{"formula": "HfV2Ga4", "sg": "I4/mmm", "case": "(100) surface, ending in 2 Ga over HfV2", "xc": "r²SCAN", "surface energy [J/m2]": 1.93}
{"formula": "VRhZn(001) slab", "sg": "P4/nmm, No. 129", "case": "top layer Zn, then Rh", "xc": "r²SCAN", "surface energy [J/m2]": 1.05}
{"formula": "SrFeP2O7(100) slab", "sg": "P21/c, No. 14", "case": "top layer SrO, then PO", "xc": "r²SCAN+U", "surface energy [J/m2]": 0.71}
{"formula": "La2Cu2In(100) slab", "sg": "P4/mbm, No. 127", "case": "top layer a half layer of In, then Cu", "xc": "r²SCAN", "surface energy [J/m2]": 1.17}
{"formula": "LaAu3In4(001) slab", "sg": "P4/mmm, No. 123", "case": "top layer a half layer of Au, then 2 In", "xc": "r²SCAN", "surface energy [J/m2]": 1.04}
{"formula": "BaSe3(100) slab", "sg": "P-421m, No. 113", "case": "top layer Se, then BaSe", "xc": "r²SCAN+rVV10", "surface energy [J/m2]": 0.53}
{"formula": "GdBe13(100) slab", "sg": "Fm-3c, No. 226", "case": "top layer a half layer of Gd, then 2 Be", "xc": "r²SCAN", "surface energy [J/m2]": 2.26}
{"formula": "pyrite-type PtAs2(100) slab", "case": "top layer As, then Pt", "xc": "r²SCAN", "surface energy [J/m2]": 1.25}
{"formula": "ZrRu3C(111) slab", "sg": "Pm-3m, No. 221", "case": "top layer a half layer of C, then ZrRu3", "xc": "r²SCAN", "surface energy [J/m2]": 2.67}
{"formula": "BaRh2Ge2(103) slab", "sg": "I4/mmm, No. 139", "case": "top layer Rh, then Ge", "xc": "r²SCAN", "surface energy [J/m2]": 1.03}
{"formula": "TiW", "sg": "Pmmn", "case": "(011) surface, ending in TiW over TiW", "xc": "r²SCAN", "surface energy [J/m2]": 2.92}
{"formula": "Y2IrSi2(001) slab", "sg": "C2/m, No. 12", "case": "top layer Y, then Si", "xc": "r²SCAN", "surface energy [J/m2]": 1.25}
{"formula": "Sr3Pt2O6(010) slab", "sg": "C2/c, No. 15", "case": "top layer Sr2O2, then Sr", "xc": "r²SCAN", "surface energy [J/m2]": 1.18}
{"formula": "SrHg2", "sg": "Imma", "case": "(011) surface, ending in Hg over Sr", "xc": "r²SCAN", "surface energy [J/m2]": 0.52}
{"formula": "CaY2Se2S2(001) slab", "sg": "P2/m, No. 10", "case": "top layer a half layer of Ca, then Se", "xc": "r²SCAN+rVV10", "surface energy [J/m2]": 0.68}
{"formula": "Sr2Sb2O2S3(010) slab", "sg": "C2/m, No. 12", "case": "top layer Sr2Sb2O2S3, then Sr2Sb2O2S3", "xc": "r²SCAN", "surface energy [J/m2]": 0.72}